Computed values

gas-phase dissociation Ir(chd) → Ir + chd, chd: 1,3-cyclohexadiene by r2SCAN-D4//ωB97X-D3(BJ) (remark: not checked against measurements; includes a large, rough spin-orbit shift) -> ΔE_diss(0 K) 2.65 eV
the aqueous cleavage of the Si-N bond of Si(OSiH3)2(NH2)-NHSiH3 (a cluster model of silicon oxynitride) by water (helped by H3PO4), 3 further explicit waters, etchant at 1 mol/L, associative path by ωB97M-V/SMD//B3LYP-D4 (remark: this method missed its lab check; the change with temperature is unreliable; probably overstates the barrier, as another protonated group would leave first; ωB97M-V's Si-N barriers are far below those from measured etch rates) -> Gibbs free energy barrier at 80 °C (largest rise from the reactants or any preceding minimum) 44.6 kJ/mol, log10 of the reaction rate per bond in 1/s from the Eyring equation at 80 °C with 1 M etchant 6.3, Gibbs free energy barrier at 160 °C (largest rise from the reactants or any preceding minimum) 51.6 kJ/mol, log10 of the reaction rate per bond in 1/s from the Eyring equation at 160 °C with 1 M etchant 6.7
adlayer of atomic N on N-terminated ε-TaN(10-11), periodic surface cell of 1.12 square nanometres by RPBE//rev-vdW-DF2 (remark: not checked against measurements; the surface itself rearranges; at best metastable in rev-vdW-DF2; a forced packing, past saturation; may be far too high, as forms that rebuild the surface were set aside) -> mean formation energy per adsorbate at 12.5 per nm², against N2(g) 1.32 eV
*N2H4 + *Br → *NH2NH + *HBr on Mo(111) by harmonic transition-state theory on RPBE//rev-vdW-DF2 -> log₁₀(k_1/s⁻¹), forward step, per site with θ = 1 for each adsorbed reactant, T = 200 °C -1.8, log₁₀(k_1/s⁻¹), forward step, per site with θ = 1 for each adsorbed reactant, T = 300 °C 0.9, log₁₀(k_1/s⁻¹), forward step, per site with θ = 1 for each adsorbed reactant, T = 400 °C 2.7, 300 °C reverse rate constant per site at unit coverages, log10(k/s⁻¹) 10.7
gas-phase dissociation MoCp(allyl) → MoCp + allyl by ωB97M-V//ωB97X-D3(BJ) (remark: not checked against measurements; a ground state's spin is unsure) -> ΔE_diss(0 K) 3.76 eV
a-SiO2 terminated by OH at an areal density of 4.1 nm⁻², band of the antisymmetric deformation of CH3 bonded to N (mixed with the antisymmetric deformation of CH3 bonded to C; 5 modes per cell) at the reacting site before the step O-H* + O-Hf(NEtMe)3* → (O)2Hf(NEtMe)2* + HNEtMe (earlier: Hf(NEtMe)4 binds at O-H and loses NEtMe as HNEtMe), slab model with a cell area of 1.5 nm² by DFT-PBEsol (remark: such values missed their lab check in r2SCAN+rVV10; one small patch, and a learned potential made the glass) -> intensity-weighted average harmonic wavenumber 1431 cm-1
rutile TiO2 with 1 Ba for Ti and 1 O vacancy in 12 formula units, lowest arrangement found, stress-free, space group P1, the ideal rutile cell's axes a ≤ b by PBEsol on r2SCAN+rVV10 geometries (remark: not checked against measurements; the rutile cell is probably only metastable; the rutile cell is partly reconstructed; the rutile cell can't hold a distortion that may lower it) -> average BEC of Ba along a 3.26 e, mean Ba BEC along b 3.22 e, Born effective charge along c averaged over all Ba ions 3.01 e, average BEC of Ti along a 5.35 e, mean Ti BEC along b 5.47 e, Born effective charge along c averaged over all Ti ions 6.43 e
MgO (space group Fm-3m), Pd on Mg's site by DD-RSH-CAM (remark: less sure for a partly filled d or f shell; the host's gap may be too wide) -> (2+/1+) CTL above the VBM 2.69 eV, (2+/1+) CTL below the CBM 5.84 eV, (1+/0) CTL above the VBM 3.04 eV, (1+/0) CTL below the CBM 5.48 eV, (0/1-) CTL above the VBM 5.67 eV, (0/1-) CTL below the CBM 2.86 eV
MoP (molybdenum phosphide) (space group P-6m2, hexagonal), free-standing (10-10) slab, 0.84 nm thick,, asymmetric slab of 6 atomic layers, ordered N adlayer of 9.7 atoms/nm² on the P-terminated top surface, T = 300 K, transport along [0001] by DFT (r2SCAN) (remark: not checked against measurements; the adsorbed layer is unstable against desorbing as molecules) -> ballistic conductance per unit width G/W 6.37 G₀/nm, Sharvin conductance per unit cross section G_Sh/A 0.587 ×10¹⁵ S/m², ballistic conductance per unit area normalised by its bulk value 0.799, conductivity relative to bulk at the same constant relaxation time 0.857, G_bal/G_bal,clean along the same crystal direction 0.784
h-boron nitride (space group P6_3/mmc, hexagonal), P_B, at the chemical-potential limit giving the lowest formation energy, Δμ(P) = 0 eV, Δμ(B) = -1.77 eV (elemental references) by r2SCAN+rVV10 with HSE06 band edges (remark: not checked against measurements) -> energy of formation for net charge +1 with the electron chemical potential at the VBM 0.28 eV, energy of formation for net charge 0 with the electron chemical potential at the VBM 1.96 eV, formation energy for E_F in the middle of the band gap 1.96 eV
pair of neutral He and Te atoms in vacuum, ΔE = E_pair − ΣE_atom, lowest electronic state identified by scalar-relativistic MP2 (remark: not checked against measurements) -> interatomic potential energy U(r) at r = 0.35 Å 624.3 eV, interatomic potential energy U(r) at r = 0.4 Å 444.6 eV, interatomic potential energy U(r) at r = 0.45 Å 326.9 eV, interatomic potential energy U(r) at r = 0.5 Å 247.2 eV, interatomic potential energy U(r) at r = 0.6 Å 149.3 eV, interatomic potential energy U(r) at r = 0.7 Å 92.61 eV
short-circuited Mo(110)/Hf0.5Zr0.5O2(001)/Mo(110) capacitor with a polar Pca2_1 film, 8 cation planes thick, ordered alloy, bcc Mo strained to fit the film, abrupt single-domain model, polarization counted from cubic fluorite, with 1/2 O added for each outermost cation at its top interface, at the bottom electrode by r2SCAN+rVV10 (remark: this method missed its lab check; includes any change in the interface's bonding) -> change in electron barrier height on polarisation reversal (pointing away from the electrode minus towards it) 0.21 eV, n-type Schottky barrier shift for P away from the electrode relative to P toward it, rescaled to a thick ferroelectric layer 0.21 eV, λ_eff of the electrode/film interface 0.017 angstrom
the gas-phase dissociation Y(NH2)3⁻ → Y(NH2)2 + NH2⁻ by ωB97M-V//ωB97X-D3(BJ) (remark: not checked against measurements) -> ΔE of dissociation at 0 K 3.69 eV
B32 lithium aluminide by PBEsol + Boltzmann transport (remark: the same calculation in r2SCAN missed its lab check) -> electron mean free path λ at 295 K, from the ρλ product and the phonon-limited resistivity 9.12 nm, electronic mean free path at 295 K, weighted by contribution to the current 11.7 nm
(2×1)-reconstructed Si(100) carrying one H on every dimer atom, etch step (*Ge)(*Si)(*SiH)SiF + HF(g) → (*Si)(*SiH)SiF2 + *GeH (HF breaking the Si-Ge back bond; Ge in place of one of the site's Si neighbours), in-plane supercell area: 1.18 nm2 by rev-vdW-DF2//r2SCAN+rVV10 (remark: not checked against measurements) -> energy of adsorption before the reaction step (negative if bound) -0.33 eV, energy change from the separated reactants to the product -0.58 eV
amorphous InGaZnO4 of low density (5.24 g/cm³), Zn atom (bonded to 5 O; 2.67 Å from the defect) at interstitial H (charge -1; as H on metal; nearest metals In at 1.8 Å, Zn at 2.7 Å, Zn at 2.7 Å, Ga at 2.9 Å and Ga at 3.3 Å) by LAK on r2SCAN geometries (remark: such values missed their lab check; a learned potential made the glass; usually not the lowest form at this charge) -> C_Q(⁶⁷Zn) 13.0 MHz